Computed values

## Co impurity at the Σ7 (321)[1̄11] symmetric tilt grain boundary of face-centered cubic Rh, most stable site, solute coverage of 1 atom per 0.81 nm²
DFT-r2SCAN results
distance from the Co solute to the nearest Rh atom: 2.41 Å
Bader charge of the Co solute: 0.41 e
m_Hirshfeld of the Co solute: 2.10 Bohr magnetons
Voronoi volume of the Co solute: 13.2 Å3